clean Si(001)-2×1, strained by −1.5% in its plane, reaction Ge2H6(g) → GeH3* + GeH3* (dissociative adsorption; the two halves go to facing atoms of two dimer rows) at whichever two nearby dimer atoms give the lowest path (bare Si and bare Si), 2.29 nm² cell by RPBE//r²SCAN+rVV10 (remark: not checked against measurements; a state with two lone dangling bonds may have a lower, spin-polarized form) => reaction energy with the separated reactants as the zero of energy, to the product -1.10 eV
the reaction Ir(MeCp)(chd)* → Ir(cyclo[C(CH2)CHCHCHCH])(chd)* + H* on Ir(211), chd: 1,3-cyclohexadiene by r²SCAN+rVV10//rev-vdW-DF2 (remark: this method puts whole depositions too far uphill; a pose with a barely broken bond is lower) => reaction energy relative to isolated adsorbed species, without coadsorbate interactions -1.37 eV
OH-terminated amorphous HfO2 (6.7 OH nm⁻²), reaction O-H* + HfI4 → O-HfI3* + HI at a full inhibitor layer of aniline (bound by aniline + OH* → C6H6N* + H2O; 4.2 per nm²), 1.19 nm² supercell by optB88-vdW//r²SCAN+rVV10 (remark: not checked against measurements; one patch of a glass that a learned potential made; other bonds change too) => reaction energy before product desorption, relative to the separated reactants 0.87 eV, overall energy change of reaction from isolated reactants to isolated products 0.11 eV
CCCHCHCC* fragmentation step giving CHCHCC* + C2* on an Mo(111) slab by RPBE//rev-vdW-DF2 (remark: not checked against measurements) => reaction energy relative to isolated adsorbed species, without coadsorbate interactions -0.04 eV